Calculated properties

We ran HSE06 on TaTe4I (space group P-1, no. 2) and found that its calculated Eg^dir is 0.70 eV.
When Ag4CuI4Br (space group I-4) is calculated with HSE06, the calculated Eg^dir is 2.37 eV.
When Cs2(N3)Cl (space group P4/mmm, no. 123) is calculated with HSE06, the calculated Eg^dir is 5.16 eV.
When Li2Ba4Cd3P6 (space group Cmcm, no. 63) is calculated with HSE06, the calculated Eg^dir is 1.13 eV.